Computed values

Compound; Space group; Theory; B_0 [GPa]
Zr4Ag; No. 139; r2SCAN; 98
Ba3SmInS6; No. 167; r²SCAN+rVV10; 54
Y3Tl5; No. 63; r2SCAN; 60
YRuPdGe2; No. 119; r2SCAN; 139